First-principles data

ScTi15N8 (Imm2), compare: mixture
functional: LDA against the same mixture relaxed again
LDA decomposition energy (compound minus competing-phase mixture): 13 meV per atom

Ti7AgAl24 (P4/mmm), compare: mixture
functional: LDA against the same mixture relaxed again
LDA decomposition energy (compound minus competing-phase mixture): 23 meV per atom

Cd2Ge2SbP3 (C2), compare: mixture
functional: LDA against the same mixture relaxed again
LDA decomposition energy (compound minus competing-phase mixture): 44 meV per atom

PbTcO3 (Fd-3m), compare: mixture
functional: LDA against the same mixture relaxed again
LDA decomposition energy (compound minus competing-phase mixture): 40 meV per atom

La2Ni2Ge (Immm), compare: mixture
functional: LDA against the same mixture relaxed again
LDA decomposition energy (compound minus competing-phase mixture): -10 meV per atom

NaLi6Au5 (Immm), compare: mixture
functional: LDA against the same mixture relaxed again
LDA decomposition energy (compound minus competing-phase mixture): 21 meV per atom

HfTaAs (Pnma), compare: mixture
functional: LDA against the same mixture relaxed again
LDA decomposition energy (compound minus competing-phase mixture): -66 meV per atom

cubic Laves phase LaRu2, compare: mixture
functional: LDA against the same mixture relaxed again
LDA decomposition energy (compound minus competing-phase mixture): 13 meV per atom

Nb3Cr3C (Fd-3m), compare: mixture
functional: LDA against the same mixture relaxed again
LDA decomposition energy (compound minus competing-phase mixture): 30 meV per atom

TaGe (P2_13), compare: mixture
functional: LDA against the same mixture relaxed again
LDA decomposition energy (compound minus competing-phase mixture): -23 meV per atom

PrNb2Ir2 (I4/mmm), compare: mixture
functional: LDA against the same mixture relaxed again
LDA decomposition energy (compound minus competing-phase mixture): 22 meV per atom

Zr3Si (P4_2/n), compare: mixture
functional: LDA against the same mixture relaxed again
LDA decomposition energy (compound minus competing-phase mixture): 22 meV per atom

Sn5Se4 (P2_1/c), compare: mixture
functional: LDA against the same mixture relaxed again
LDA decomposition energy (compound minus competing-phase mixture): 94 meV per atom

Y8CN3 (R-3m), compare: mixture
functional: LDA against the same mixture relaxed again
LDA decomposition energy (compound minus competing-phase mixture): 19 meV per atom

RuVTe3 (P2_1/m), compare: mixture
functional: LDA against the same mixture relaxed again
LDA decomposition energy (compound minus competing-phase mixture): 97 meV per atom

Y3Fe2Si3 (Cmcm), compare: mixture
functional: LDA against the same mixture relaxed again
LDA decomposition energy (compound minus competing-phase mixture): -35 meV per atom